Simulation summary

* Sc2AuZn (space group P4/mmm, #123): r2SCAN, from the Fermi surface mean plasma energy ħω_p 3.71 eV
* Ca2MgGe2 (space group P4/mbm, #127): r2SCAN, from the Fermi surface mean plasma energy ħω_p 2.89 eV
* CsTa3Te3 (space group P6_3/m, #176): r2SCAN, from the Fermi surface mean plasma energy ħω_p 2.24 eV
* Hf3Zr2C2 (space group Cm, #8): r2SCAN, from the Fermi surface mean plasma energy ħω_p 1.74 eV
* Lu4GeAs3 (space group Pm-3m, #221): r2SCAN, from the Fermi surface mean plasma energy ħω_p 3.53 eV
* ScPt2Al (space group Fm-3m, #225): r2SCAN, from the Fermi surface mean plasma energy ħω_p 6.54 eV
* Ba3Nb2O7 (space group I4/mmm): r2SCAN, from the Fermi surface mean plasma energy ħω_p 3.31 eV
* TaNbN2 (space group P-6): r2SCAN, from the Fermi surface mean plasma energy ħω_p 2.98 eV
* Cs2ThNi6P6 (space group I4/mmm, #139): r2SCAN, from the Fermi surface mean plasma energy ħω_p 4.03 eV
* V2ZnC (space group P63/mmc): r2SCAN, from the Fermi surface mean plasma energy ħω_p 2.21 eV
* Zr4Pd5Sb5 (space group I-4): r2SCAN, from the Fermi surface mean plasma energy ħω_p 1.91 eV
* TiIr (space group P4/mmm, #123): r2SCAN, from the Fermi surface mean plasma energy ħω_p 6.19 eV
* LiThSb2 (space group I4/mmm, #139): r2SCAN, from the Fermi surface mean plasma energy ħω_p 3.28 eV
* CuAg2Zn3 (space group P4/mmm): r2SCAN, from the Fermi surface mean plasma energy ħω_p 8.67 eV
* Cs6PdH2 (space group P-3m1, #164): r2SCAN+rVV10, from the Fermi surface mean plasma energy ħω_p 1.99 eV
* Ti5In3 (space group P63/mcm): r2SCAN, from the Fermi surface mean plasma energy ħω_p 1.19 eV
* Ti8O5N3F8 (space group P4/mmm): r2SCAN, from the Fermi surface mean plasma energy ħω_p 3.38 eV
* HfZrN2 (space group P4/mmm): r2SCAN, from the Fermi surface mean plasma energy ħω_p 8.99 eV
* Ta2O3F3 (space group C2/c, #15): r2SCAN, from the Fermi surface mean plasma energy ħω_p 3.23 eV
* Re4Al7Ge (space group P3_212, #153): r2SCAN, from the Fermi surface mean plasma energy ħω_p 2.04 eV
* MgGe (space group Cmcm, #63): r2SCAN, from the Fermi surface mean plasma energy ħω_p 3.83 eV
* KHg2F6 (space group R32, #155): r2SCAN, from the Fermi surface mean plasma energy ħω_p 2.78 eV
* Cu12Al3Si4 (space group I-43d, #220): r2SCAN, from the Fermi surface mean plasma energy ħω_p 3.35 eV
* KTlSn2O6 (space group Fm-3m, #225): r2SCAN+rVV10, from the Fermi surface mean plasma energy ħω_p 2.87 eV
* V4Mo3 (space group R-3, #148): r2SCAN, from the Fermi surface mean plasma energy ħω_p 5.13 eV
* Sc7Ti4N12 (space group P-1): r2SCAN, from the Fermi surface mean plasma energy ħω_p 2.43 eV
* MgHgCd (space group I4mm): r2SCAN+rVV10, from the Fermi surface mean plasma energy ħω_p 6.87 eV
* Sb5Se8 (space group F-43m): r2SCAN+rVV10, from the Fermi surface mean plasma energy ħω_p 1.12 eV
* NbAu4 (space group I4/m, #87): r2SCAN, from the Fermi surface mean plasma energy ħω_p 3.32 eV
* K2SnNb3O9 (space group Pmm2, #25): r2SCAN, from the Fermi surface mean plasma energy ħω_p 2.27 eV
* YNi2CuBe2 (space group Cmmm, #65): PBEsol, from the Fermi surface mean plasma energy ħω_p 5.25 eV
* In4Sn (space group R-3m, #166): r2SCAN+rVV10, from the Fermi surface mean plasma energy ħω_p 9.56 eV